Calculated properties

r²SCAN+rVV10//rev-vdW-DF2 predicts that the reaction HCOOH* → COOH* + H* on Mo(321) precovered with 1.8 acac per nm² (1.67 nm² cell, acac: acetylacetonate) (remark: the same calculation in rev-vdW-DF2 missed its lab check on clean surfaces' barriers; the layer has a lower arrangement that the search missed; any barrier to entering the layer is left out) has a TS energy vs. gas-phase reactant of -1.85 eV.
RPBE//rev-vdW-DF2 gives Si2H6* dissociation to SiH3SiH2* + H* on the (112) face of Si-terminated tetragonal MoSi2 carrying 4.0 PF3 per nm² (periodic surface cell of 1.24 square nanometres) (remark: the layer has a lower arrangement that the search missed; the surface itself rearranges; counts from the reactant's rearranged layer; the top may be too high, as its layer is in a higher form than the reactant's; the search may have missed a lower arrangement of the layer) a TS energy vs. gas-phase reactant of 0.90 eV.
RPBE//rev-vdW-DF2 gives the reaction Ru(dmpd)2* → Ru(dmpd)* + dmpd* on Ru(10-15) precovered with 1.2 dmpd per nm² (1.69 nm² cell, dmpd: 2,4-dimethylpentadienyl) (remark: a lower path may have been missed; the saddle is mainly another motion than the bond's breaking; DFT didn't follow the whole path) a TS energy vs. gas-phase reactant of 1.11 eV.
RPBE//rev-vdW-DF2 gives the surface reaction N2H4(ads) → 2 NH2(ads) on Rh(211) with 1.7 preadsorbed Cp ligands per nm² (periodic surface cell of 1.78 square nanometres) (remark: the search may have missed a lower arrangement of the layer; any barrier to entering the layer is left out) a TS energy vs. gas-phase reactant of -0.33 eV.
optB88-vdW//rev-vdW-DF2 gives SiH2I2* → SiHI2* + H* on Ni/Si-terminated NiSi(111) with 2.6 preadsorbed PF3 per nm² (periodic surface cell of 1.16 square nanometres) (remark: the same calculation in rev-vdW-DF2 missed its lab check on clean surfaces' barriers; the barrier may be too high, as the path starts above the reactants' lowest state; the layer rearranges into a higher form than its reference, and a lower one may exist; any barrier to entering the layer is left out) a TS energy vs. gas-phase reactant of 0.04 eV.
rev-vdW-DF2 predicts that the reaction Ir(EtCp)(cod)* → Ir(cyclo[CCH2CH2CHCHCH2CH2CH])(EtCp)* + H* on Ir(211) precovered with 1.1 (EtCp) per nm² (1.82 nm² cell, cod: 1,5-cyclooctadiene) (remark: this method missed its lab check on clean surfaces' barriers; the barrier may be far too high, as the path may not begin at the reactant's lowest pose; the layer rearranges into a higher form than its reference, and a lower one may exist; the search may have missed a lower arrangement of the layer; any barrier to entering the layer is left out) has a TS energy vs. gas-phase reactant of -2.87 eV.
r²SCAN+rVV10//rev-vdW-DF2 gives the elementary step SiH3N(C(CH3)(NCH(CH3)2))(CH(CH3)2)* → SiH2N(C(CH3)(NCH(CH3)2))(CH(CH3)2)* + H* over Co(0001) (remark: the same calculation in rev-vdW-DF2 missed its lab check; the path may rise further; it probably has a faster way to split; only an estimate, as no saddle converged; further bonds break past the saddle) a TS energy vs. gas-phase reactant of -0.62 eV.
rev-vdW-DF2 predicts that the reaction AlH3(N(CH3)3)* → AlH3* + N(CH3)3* on Al-terminated θ-CuAl2(001) precovered with 3.3 (Cp) per nm² (periodic surface cell of 1.83 square nanometres) (remark: this method missed its lab check on clean surfaces' barriers; the barrier may be far too high, as the path may not begin at the reactant's lowest pose; the saddle has no imaginary mode on a rigid slab; the surface itself rearranges; the layer rearranges into a higher form than its reference, and a lower one may exist; the search may have missed a lower arrangement of the layer; any barrier to entering the layer is left out) has a TS energy vs. gas-phase reactant of -0.01 eV.
optB88-vdW//rev-vdW-DF2 gives the reaction SiH3Cl* → SiH2Cl* + H* on Si-terminated CoSi2(111) precovered with 2.7 Me-amd per nm² (1.49 nm² cell, Me-amd: N,N'-dimethylacetamidinate) (remark: the same calculation in rev-vdW-DF2 missed its lab check on clean surfaces' barriers; the layer has a lower arrangement that the search missed; any barrier to entering the layer is left out; DFT didn't follow the whole path) a TS energy vs. gas-phase reactant of -0.37 eV.
r²SCAN+rVV10//rev-vdW-DF2 gives the reaction AlH2(EtCp)* → AlH2* + (EtCp)* on Al/Ru-terminated RuAl(110) (remark: the same calculation in rev-vdW-DF2 missed its lab check; close to its periodic image, so may depend on the cell's size; the barrier may be too low, as DFT didn't follow the whole path; the slab's lower magnetic state isn't used) a TS energy vs. gas-phase reactant of -3.76 eV.
rev-vdW-DF2 gives the reaction AlH3(N(CH3)3)* → AlH3* + N(CH3)3* on Al/Sc-terminated Al3Sc(111) precovered with 2.5 (MeCp) per nm² (periodic surface cell of 2.03 square nanometres) (remark: this method missed its lab check on clean surfaces' barriers; the surface itself rearranges; the layer rearranges into a higher form than its reference, and a lower one may exist; may include a further rebuilding of the surface) a TS energy vs. gas-phase reactant of -0.32 eV.
optB88-vdW//rev-vdW-DF2 predicts that Si2H6* → 2 SiH3* at Si-terminated C54-TiSi2(111) covered beforehand by 10.3 CH3 per square nanometre (periodic surface cell of 1.36 square nanometres) (remark: the same calculation in rev-vdW-DF2 missed its lab check on clean surfaces' barriers; the layer has a lower arrangement that the search missed; the barrier may be too high, as the path starts above the reactants' lowest state; the surface itself rearranges; the program warned about an electronic state; counts from the reactant's rearranged layer; the top may be too high, as its layer is in a higher form than the reactant's; may include a further rebuilding of the surface; the barrier may be too low, as DFT didn't follow the whole path) has a TS energy vs. gas-phase reactant of 3.11 eV.